First-principles data

IrCu2Al3 in P-3m1 / HSE (remark: without LO-TO splitting) / highest zone-center phonon frequency 320 cm⁻¹